DFT results

When cleavage through a sheet of Bi on Cu sites in the (111) plane of Cu [Fm-3m] (2.01 Bi per nm² or 1 per 9 primitive cells of the plane, neutral cell, cut between atomic planes 2.06 Å apart) is calculated with RPBE on rescaled r2SCAN geometries (remark: not checked against measurements), the change in rigid work of separation per Bi atom relative to the pure crystal is -1.44 eV, the maximum traction under rigid separation (estimated at the r2SCAN peak-traction opening) is 14.4 GPa and the estimated change in peak cohesive stress (σ$_{max}$ − σ$_{max}$,pure)/σ$_{max}$,pure at the r2SCAN peak-traction opening is -17.1 %.